Computed values

Formula	Case	Theory	Remark	Result
a free-standing (111) film of 5 cation layers cut from cubic (Fm-3m) HfO2	at -3% biaxial strain, bare, held to its symmetry	r2SCAN+rVV10	the same calculation in HSE06 missed its lab check; keeps its phase only while its symmetry is held; the k-mesh can miss a band edge	mean bulk-based ionization potential (IP) of the top and bottom surfaces 7.47 eV
amorphous InGaZnO4 (cooled at 270 K/ps)	Zn atom (neighbours O at 1.93, 2.10 and 2.13 Å; H at 1.62 Å; nearest metal Zn at 2.87 Å; 1.62 Å from the defect) at an O vacancy holding two H (charge +2; as one H on metal and a hydroxyl; the missing O was bonded to 3 Zn; nearest metals Zn at 1.8 Å, Zn at 2.2 Å, Zn at 2.5 Å, Zn at 3.2 Å and In at 3.7 Å)	HSE06 ΔSCF on r2SCAN geometries	not checked against measurements; a learned potential made the glass; without the cell's charged background, about 0.2 eV higher per unit of positive charge	ΔE_B(Zn 2p) with respect to the pristine-film Zn average 0.85 eV
amorphous InZnO_x (In/Zn = 1/1)	O atom (bonded to 2 In and 2 Zn; 2.92 Å from the defect) at an O vacancy (charge +2; the missing O was bonded to 3 In and 1 Zn; nearest metals Zn at 2.1 Å, In at 2.4 Å, In at 2.6 Å, In at 2.7 Å and Zn at 2.8 Å)	LAK on r2SCAN geometries	such values missed their lab check; a learned potential made the glass	C_Q(¹⁷O) -1.57 MHz
aqueous cleavage of the Sn-O bond of Sn(OH)3-OIn(OH)2(H2O) (a cluster model of an oxide of In, Ga, Zn or Sn, such as IGZO or ITO) by H2O2 (keeping its O-O bond)	3 further explicit waters, etchant at 1 mol/L, a path on which the metal first binds the new group	ωB97M-V/C-PCM//B3LYP-D4	this method missed its lab check; the change with temperature is unreliable; the metal has fewer neighbors than in many solids, so may react far more easily than its film; the metal may hold too few waters; ωB97M-V's barriers on metals are below measured ones; forms with a further bridge, which can be much lower, were left out	log10 of the per-bond transition state theory rate in s⁻¹ at 80 °C in 1 M etchant 6.6
wurtzite gallium mononitride	tungsten interstitial (W(i))	r2SCAN with HSE06 band edges	a lower state may be missing; spin-orbit coupling matters here, and is left out; less sure for a partly filled d or f shell; an unsure finite-size correction; a charge may not be stable; the host's gap may be too narrow	(+4/+3) level relative to the valence band maximum 1.22 eV; (+4/+3) level's depth below the conduction band minimum 1.99 eV; (+3/+2) level relative to the valence band maximum 1.41 eV; (+3/+2) level's depth below the conduction band minimum 1.80 eV
Ti at the (11-23)[1-100] symmetric tilt grain boundary in hcp Ru	substituting for Ru, 1.21 solute atoms per nm²	r2SCAN + Landauer transport	this method missed its lab check on pure metals' clean boundaries; may not be converged	increase in resistance-area product over the clean boundary 0.004 fΩ m²; ASR (area-specific resistance) 0.653 fΩ m²; 1 − T̄ (T̄ = mean electron transmission probability) 53.2 %; ballistic Landauer conductance per unit area 0.8150 ×10¹⁵ S/m²
SiC/CoSi2(111) (Si-terminated)	-	rev-vdW-DF2	-	minimum bond length from adsorbed-species carbon to surface silicon 1.79 angstrom; minimum bond length from adsorbed-species carbon to surface cobalt 2.02 angstrom; minimum Si-Si bond length between adsorbate and surface 2.45 angstrom; minimum bond length from adsorbed-species silicon to surface cobalt 2.55 angstrom; length of the C–Si bond in the adsorbed state 1.91 angstrom
acid dissociation [Cu(C6H5N3)(H2O)2]⁺(aq) ⇌ [Cu(C6H4N3)(H2O)](aq) + H2O + H⁺(aq)	ligand, in any protonation state: benzotriazole	DLPNO-CCSD(T)/CBS//B3LYP-D4 plus ωB97M-V/SMD solvation with no outer waters and a literature proton hydration energy	the same calculation in ωB97M-V/SMD missed its lab check; the method's mean absolute error on like measurements is 4.4 log units	acidity constant pK_a at 25 °C 3.3